Simulation summary

Within PBEsol, KC2N2I (space group C2/m) is found to have a mean atomic volume of 24.9 Å³/atom.
the Sc-Ti-Cd compound Sc4TiCd5 (space group #123) (-0.5% biaxial strain parallel to (110)) was studied in HISS, where its density of states within about 0.2 eV of the Fermi energy equals 0.463 states/eV per atom, its spin polarization near the Fermi level equals -5.56 % and its largest local spin magnetic moment μ_spin equals 1.240 μ_B.
Within r2SCAN, ordered BaPdSe0.5S1.5 (space group #46) is found to have a crystallographic density D_x of 5.173 g/cc, an average nearest-neighbor distance ⟨d_NN⟩ of 2.580 Å, an a-axis lattice constant of 11.41 Å, a lattice parameter b of 6.911 Å and a unit-cell parameter c of 10.79 Å.
Within r2SCAN+SOC, the Ti-Ga compound Ti3Ga2 (space group #127) is found to have a density of states within about 0.2 eV of the Fermi energy of 1.168 states/eV per atom.
Within TASK, VSe (vanadium selenide) (space group #194) (remark: not the ground state) is found to have a density of states within about 0.2 eV of the Fermi energy of 0.257 states/eV per atom, an avg. Fermi velocity v_F of 1.690 10⁵ m/s, a spin polarization near the Fermi level of 100 % and a largest local spin magnetic moment μ_spin of 2.787 μ_B.
Within PBEsol, SrCaZr2O6 (space group I-42m) is found to have a m_e* of 0.91 m₀.
ordered SrAuP0.5As0.5 (space group #187) (uniaxial strain ε = -1.2% along [11-20]) was studied in PBEsol, where its mean atomic volume equals 23.2 Å³/atom.
Within PBEsol, Y3Sc2SiTe5 (space group #12) (+0.8% biaxial strain parallel to (010)) is found to have a density of states within about 0.4 eV of the Fermi energy of 0.298 states/eV per atom, a strain energy of 1.560 meV per atom and an average in-plane normal stress (+ tensile, − compressive) of 1.056 GPa.